First-principles data

Compound, Symmetry, Functional, Result
CeCuHf2N4, Cmcm, PET-OMat-S (machine-learned potential), Hill-averaged shear modulus GH 126.7 GPa; Young's modulus (Voigt–Reuss–Hill average) 313.4 GPa; Poisson's ratio (Voigt–Reuss–Hill average) 0.237; longitudinal wave speed cL in a polycrystal 5.947 km/s; shear sound speed (polycrystalline) 3.490 km/s; Debye temperature ΘD from the average sound velocity 498.9 K
RbCoO6Cl, P312, MACE-MPA-0 (machine-learned potential), Hill-averaged shear modulus GH 24.97 GPa; Young's modulus (Voigt–Reuss–Hill average) 65.65 GPa; elastic stiffness coefficient c11 168.9 GPa; elastic stiffness coefficient c12 84.81 GPa; elastic stiffness coefficient c13 15.58 GPa; elastic stiffness coefficient c33 61.00 GPa